DFT results

An O atom (neighbours Zn at 2.06 Å (which has 4 O), Zn at 2.07 Å (5 O), In at 2.07 Å (5 O), In at 2.19 Å (5 O); 2.52 Å from the defect) at an O vacancy (charge +2; the missing O was bonded to 3 In and 1 Zn; nearest metals Zn at 2.1 Å, In at 2.4 Å, In at 2.6 Å, In at 2.7 Å and Zn at 2.8 Å) in a-In-Zn-O (cation ratio In:Zn = 1:1) was studied in r2SCAN meta-GGA (remark: such values missed their lab check; a learned potential made the glass), where its quadrupole coupling C_Q of ¹⁷O equals 2.28 MHz and its field-gradient asymmetry η equals 0.75.